First-principles data

Within rev-vdW-DF2, *CH3F → *CH3 + *F over Mo(111) is found to have a r(C···F) of the scissile bond in the transition structure of 1.73 angstrom, a magnitude of the imaginary frequency at the transition state in the rigid-slab approximation of 518 cm^-1, a Q_ads^TS (Bader, net) of -0.39 e and a ZPE correction to Ea,fwd of -0.11 eV. Within rev-vdW-DF2, *CCF3 → *CCF2 + *F over Ir(111) is found to have a r(C···F) of the scissile bond in the transition structure of 1.97 angstrom, a magnitude of the imaginary frequency at the transition state in the rigid-slab approximation of 300 cm^-1, a Q_ads^TS (Bader, net) of -0.68 e and a ZPE correction to Ea,fwd of -0.05 eV. the reaction CH3F* → CH3* + F* on Al-terminated Al3Ta(110) was studied in rev-vdW-DF2, where its r(C···F) of the scissile bond in the transition structure equals 1.84 angstrom, its magnitude of the imaginary frequency at the transition state in the rigid-slab approximation equals 510 cm^-1, its Q_ads^TS (Bader, net) equals -0.46 e and its ZPE correction to Ea,fwd equals -0.10 eV. Within rev-vdW-DF2, the reaction CFO* → CO* + F* on Co(0001) is found to have a r(C···F) of the scissile bond in the transition structure of 1.51 angstrom, a magnitude of the imaginary frequency at the transition state in the rigid-slab approximation of 110 cm^-1, a Q_ads^TS (Bader, net) of -0.72 e and a ZPE correction to Ea,fwd of -0.05 eV. Within rev-vdW-DF2, the reaction CF2CO* → CFCO* + F* on Ru(0001) is found to have a r(C···F) of the scissile bond in the transition structure of 1.95 angstrom, a magnitude of the imaginary frequency at the transition state in the rigid-slab approximation of 268 cm^-1, a Q_ads^TS (Bader, net) of -1.10 e and a ZPE correction to Ea,fwd of -0.05 eV. Within rev-vdW-DF2, *CH3F → *CH3 + *F over Cu(111) is found to have a r(C···F) of the scissile bond in the transition structure of 2.18 angstrom, a magnitude of the imaginary frequency at the transition state in the rigid-slab approximation of 261 cm^-1, a Q_ads^TS (Bader, net) of -0.47 e and a ZPE correction to Ea,fwd of -0.15 eV. the splitting of adsorbed CH3F into adsorbed CH3 and one fluorine adatom on the silicon-terminated (10-11) plane of hexagonal MoSi2 was studied in rev-vdW-DF2, where its r(C···F) of the scissile bond in the transition structure equals 1.87 angstrom, its magnitude of the imaginary frequency at the transition state in the rigid-slab approximation equals 535 cm^-1, its Q_ads^TS (Bader, net) equals -0.39 e and its ZPE correction to Ea,fwd equals -0.09 eV. *CH3F → *CH3 + *F over W(110) was studied in rev-vdW-DF2, where its r(C···F) of the scissile bond in the transition structure equals 1.92 angstrom, its magnitude of the imaginary frequency at the transition state in the rigid-slab approximation equals 497 cm^-1, its Q_ads^TS (Bader, net) equals -0.37 e and its ZPE correction to Ea,fwd equals -0.12 eV.